compound & space group & case & theory & remark & base-10 logarithm of the solid solubility of phosphorus at 100 °C in atoms per matrix atom & base-10 logarithm of the solid solubility of phosphorus at 400 °C in atoms per matrix atom & base-10 logarithm of the solid solubility of phosphorus at 800 °C in atoms per matrix atom \\
\hline
cobalt monosilicide & P2₁3, #198 & interstitial P, P on the Si site with the host atom pushed off it, p(P2) = 1 bar, assuming no compound formation & PBEsol on rescaled r2SCAN geometries & not checked against measurements & -64.2 & -37.7 & -25.3 \\
Ni₂Al₃ & P-3m1, #164 & interstitial P, P_Al plus the kicked-out Al atom, p_PH₃ = p_H₂ = 1 bar, competing compounds not considered & r2SCAN & not checked against measurements & -10.6 & -5.5 & -2.9 \\